Computed values

Formula; Symmetry; Case; Functional; Remark; Result
SrIrIn₂; Cmcm; (001) face, 16.1 Å thick; DFT-PBEsol; -; work function φ 3.80 eV
NbAl; P4/nmm; -; DFT-r2SCAN; -; theoretical energy gap 0.00 eV
Ti₂Mo₃Si₃; Ibam; -; DFT-PBEsol; -; lowest optical phonon frequency at Γ (imaginary shown as negative) 128.9 cm^-1
Zn3S2Te; P3m1; (11-20) surface, 7.9 Å film; r2SCAN+rVV10+SOC; -; E_vac − E_VBM 5.69 eV
cubic ZrC; -; Co_Zr, on 1 of 16 sublattice sites; DFT-r2SCAN; -; density of electronic states g(E) within roughly 0.4 eV on either side of the Fermi level 0.245 states/eV per atom
HfZr₅P₆; C2/m; Ta_Zr (site 3 of 3), on 1 of 15 sublattice sites; r2SCAN+SOC; doubtful: it includes the strain energy of another functional's geometry; substitutional energy 2.13 eV
MgTiNi₄; F-43m; Co_Ni, on 1 of 16 sublattice sites; BEEF-vdW; -; density of electronic states g(E) within roughly 0.4 eV on either side of the Fermi level 0.924 states/eV per atom
SrPt₅Sb; P-1; neutral V_Sb, 42-site supercell, all Δμ = 0 relative to the elemental phases; DFT-HSE06; doubtful: it includes the strain energy of another functional's geometry; defect formation energy 3.47 eV